DFT results

According to LAK on r2SCAN geometries, an O atom (bonded to 2 Ga and 1 Zn; 3.69 Å from the defect) at interstitial H (charge -1; as H on metal; nearest metals Zn at 1.6 Å, Ga at 1.8 Å, Ga at 2.4 Å, Ga at 2.8 Å and Ga at 2.9 Å) in amorphous 1:4:1 indium-gallium-zinc oxide (remark: such values missed their lab check; a learned potential made the glass; usually not the lowest form at this charge; includes a lasting rearrangement of the glass) has a quadrupole coupling C_Q of ¹⁷O of 4.61 MHz.